DFT results

orthorhombic Cs2S3 (dicesium trisulfide) (space group Cmc2_1, orthorhombic) by TPSS → calculated smallest direct gap 1.694 eV
MgZnO2 (space group Ima2), +1.5% uniaxial strain along [010] by vdW-DF-C09 → mean atomic volume 12 Å^3/atom
trigonal Cd2HgS2Se (space group P3m1, trigonal), biaxially strained by +1.6% in the (0001) plane by PBE+D3(BJ) → calculated smallest direct gap 0.197 eV
trigonal YScInN3 (space group P3m1, trigonal) by PET-OMAD-S (machine-learned potential) → mean atomic volume 13 Å^3/atom
orthorhombic Hf2ZrAl (space group Pmm2, orthorhombic), biaxially strained by +0.8% in the (010) plane by PET-MAD-S 1.6 (machine-learned potential) → mean atomic volume 21 Å^3/atom
trigonal In5AlP5As (space group P3m1, trigonal), under uniaxial strain of +0.8% in the [1-100] direction by HSE03 → calculated bandgap energy 1.1 eV
Ge3N4 (space group P31c) by PBE (remark: doubtful) → orientationally averaged effective hole mass (harmonic average) 1.374 m_e
trigonal Cu6S4SeTe (space group P3m1, trigonal) by PBEsol → E_f -0.2 eV/atom
VMoC2 (space group P4/mmm), +1.5% biaxial strain in the (110) plane by PBE → mean atomic volume 10 Å^3/atom
Ag3In3Au2 (space group Pmm2), at 4 GPa by PBE → average DOS within approximately ±0.2 eV of the Fermi level 0.247 states/eV per atom
trigonal ordered Ga0.5Al0.5Bi (space group P3m1, trigonal) by WC → lowest zone-centre optic mode frequency (negative when imaginary) 26.60 cm-1
orthorhombic ScHf2Nb (space group Pmm2, orthorhombic), biaxially strained by +1.5% in the (001) plane by rSCAN → average DOS within approximately ±0.2 eV of the Fermi level 0.823 states/eV per atom, mean Fermi speed 3.171 10⁵ m/s
Al7P3As4 (space group C2) by PBE+D3(BJ) (remark: doubtful: it includes the strain energy of another functional's geometry) → E_f -0.5 eV/atom
CuPt-ordered In0.5Ga0.5P by PET-OMAD-S (machine-learned potential) → mean atomic volume 23 Å^3/atom
3R-molybdenum disulphide, under uniaxial strain of +0.8% in the [11-20] direction by GW (G0W0 from PBE) → calculated bandgap energy 1.1 eV
orthorhombic ordered AgGaTe0.5Se1.5 (space group Fmm2, orthorhombic) by MACE-MPA-0 (machine-learned potential) → E_f -0.4 eV/atom
n = 2 Ruddlesden–Popper Sr3Ti2O7, biaxially strained by +1% in the (001) plane by PBE → strain perpendicular to the (001) plane -0.672 %
brownmillerite Sr2In2O5 (space group Ima2) by PBEsol → E_f -2.2 eV/atom
Cu2ClBr (space group Amm2) by PBEsol → mean atomic volume 17 Å^3/atom
orthorhombic TlCd (space group Pmma, orthorhombic), in the MgCd lattice by PBEsol → average nearest-neighbor distance ⟨dNN⟩ 3.009 Å, mean bond length between the Tl site and its 12 nearest neighbours 3.080 Å
hexagonal Ta4Mn9Co3 (space group P-6m2, hexagonal) by PBE → lattice parameter a 5.322 Å, lattice constant c 8.532 Å
monoclinic TiVSiGe (space group Pm, monoclinic), biaxially strained by +0.8% in the (010) plane by LDA → calculated bandgap energy 0.0 eV
trigonal ordered AlTe0.25Se0.25S0.5 (space group P3m1, trigonal), under uniaxial strain of +2% in the [11-20] direction by LDA (remark: doubtful: the gap is so narrow that the bands may be inverted) → orientationally averaged effective hole mass (harmonic average) 0.299 m_e
Sb2Te2Se, two-dimensional crystal, in-plane εxx = εyy = +2% by PBE → calculated bandgap energy 0.7 eV
NaCoCrF6 (space group P42nm) by r2SCAN → largest local magnetic moment (spin contribution) 2.910 Bohr magnetons
B2 MgAg by PBE → C44 54.08 GPa; vs measured: C44 = 51.7 GPa (beta', single crystal, 77 K)
WAsBr, two-dimensional crystal, in-plane εxx = εyy = +2% by PBEsol (remark: doubtful) → E_vac − E_CBM 5.1 eV
orthorhombic TiSn3O8 (space group Pmmm, orthorhombic) by PBEsol → mean atomic volume 10 Å^3/atom
rhombohedral Lu2O3 (lutetia) (space group R3m, rhombohedral) by PBEsol+D3(BJ) → calculated bandgap energy 2.6 eV; vs measured: Lu2O3 (cubic, Ia-3): band gap = 5.8 eV
CoAgAl2 (space group P4/mmm), no spin by r2SCAN → calculated bandgap energy 0.0 eV
cubic SrPb3 (space group Pm-3m, cubic), +3% biaxial strain in (111), no Poisson relaxation by PBEsol → average DOS within approximately ±0.2 eV of the Fermi level 0.372 states/eV per atom, strain energy 14.59 meV per atom, average of the two in-plane principal stresses (tension taken as positive) 2.481 GPa
cubic ordered Mg0.75Zn0.25Se (space group Pm-3m, cubic) by SevenNet-l3i5 (machine-learned potential) → lowest zone-centre optic mode frequency (negative when imaginary) -61.13 cm-1